Calculated properties

Crystal & Symmetry & Method & Result \\
\hline
MgTiN$_2$ & R$\bar{3}$m & r²SCAN & volumetric mass density 4.26 g/cc; decomposition energy ΔE$_d$ (compound minus competing phases) -119 meV/atom; cohesion energy 5.56 eV atom⁻¹ \\
Ba3Bi5 & Fdd2 & r²SCAN+rVV10 & volumetric mass density 7.82 g/cc; decomposition energy ΔE$_d$ (compound minus competing phases) 2 meV/atom; cohesion energy 3.33 eV atom⁻¹; total DOS at the Fermi energy 0.38 per eV per atom \\
TiW$_{17}$Se$_{36}$ & P$\bar{6}$m2 & HSE06+D3 & volumetric mass density 9.78 g/cc; decomposition energy ΔE$_d$ (compound minus competing phases) 24 meV/atom \\
TiTa$_4$Re$_{11}$ & Pm$\bar{3}$m & r²SCAN & volumetric mass density 18.90 g/cc; decomposition energy ΔE$_d$ (compound minus competing phases) 139 meV/atom; cohesion energy 7.68 eV atom⁻¹; total DOS at the Fermi energy 0.61 per eV per atom \\